## MgO (magnesium oxide) (P6₃/mmc)
mBJ results
computed electronic band gap: 4.69 eV
experiment: MgO (magnesia, Fm-3m): band gap = 7.8 eV

## Pb₂AsTaO₆ (Amm2)
HSE06@PBE results
computed electronic band gap: 1.45 eV

## MgZn2Se3 (P3m1)
LDA results
computed electronic band gap: 1.35 eV

## Li4HgGeO4 (C2/m)
PBE+D3(BJ) results
computed electronic band gap: 0.00 eV

## KCu₂VSe₄ (Ama2), -2% biaxial strain in the (100) plane
PBEsol results
computed electronic band gap: 0.79 eV

## SnZnS₂ (Pm), -4.5% biaxial strain in the (010) plane, other dimensions held
rev-vdW-DF2 results
computed electronic band gap: 0.00 eV

## Rb₂O (rubidium oxide) (R-3m)
LDA results
computed electronic band gap: 0.15 eV

## Na3As-type sodium antimonide
HSE06@PBE results
computed electronic band gap: 1.05 eV
experiment: band gap = 1.1 eV (hexagonal, n-type photocathode)

## VAsO₅ (vanadyl arsenate) (P-1), +1% biaxial strain in the (001) plane
r2SCANh results
computed electronic band gap: 2.44 eV

## YMn₂O₄ (I4₁/a)
PBE results
remark: not the ground state
computed electronic band gap: 0.00 eV

## Ga₃P₂As (Cm)
HSE06@PBE results
computed electronic band gap: 1.82 eV

## SrPbPBr, two-dimensional (2D) nanosheet, on the lattice of SrPbPI
PBE0@PBE results
computed electronic band gap: 2.43 eV

## RhNiAuZn (F-43m)
PBE results
computed electronic band gap: 0.00 eV

## ordered W₀.₅Mo₀.₅S₁.₅Se₀.₅ (P3m1), -4.5% biaxial strain in the (0001) plane
LDA results
computed electronic band gap: 0.81 eV

## ordered PbS₀.₈₇₅Se₀.₁₂₅ (P2/m), +1.5% biaxial strain in the (001) plane
HSE06 results
computed electronic band gap: 0.76 eV

## ReRu (P3m1), +3% biaxial strain in the (0001) plane
RPBE results
computed electronic band gap: 0.00 eV

## MnFe2CoPd2 (P2/m)
PBE results
computed electronic band gap: 0.00 eV

## LiAg₂Pb (Fm-3m), on the lattice of LiAg2Sn
PBE results
computed electronic band gap: 0.00 eV

## WO3 (Pm-3m)
GW (G₀W₀@PBE) results
computed electronic band gap: 0.99 eV
experiment: WO3 (phase not stated): band gap = 2.7 eV (indirect, approximate)

## CsPbFBr₂ (P4/mmm), -1.5% uniaxial strain along [110]
PBE0@PBE results
computed electronic band gap: 2.96 eV

## ordered WGe₀.₂Si₁.₈ (Imm2), -3.6% uniaxial strain along [010], other dimensions held
PBEsol results
computed electronic band gap: 0.00 eV

## ordered In₀.₅Ga₀.₅P₀.₅As₀.₅ (P3m1), at 4 GPa
HSE06+D3(BJ) results
computed electronic band gap: 0.91 eV

## ordered Sn₀.₂Si₀.₈C (R3m)
PBE0+D3(BJ)-ATM results
computed electronic band gap: 2.64 eV

## Li₁₆Nb₂N₈O (R-3)
HSE06@PBE results
computed electronic band gap: 4.55 eV